DFT results

Al2AsSb (Pm)
functional: DFT (LDA)
calculated widest gap in the density of states around EF: 0.505 eV
calculated HOMO-LUMO gap: 0.505 eV

Sr4TiCoO8 (Cmmm)
functional: DFT (r2SCAN)
lattice parameter along the a axis: 5.401 Å
length of lattice vector b: 12.51 Å
c-axis length: 5.389 Å

(100)-oriented Ti2RuCoSi2 surface (Pmn2_1), 3.8 Å thick
functional: DFT (r2SCAN)
mean NN distance: 2.272 Å
distance between the top and bottom atomic planes of the slab: 2.538 Å
minimum interatomic distance: 2.217 Å

(001)-oriented La3PAs2 surface (Immm), 19.3 Å thick
functional: BEEF-vdW
surface energy: 1.1 J/m^2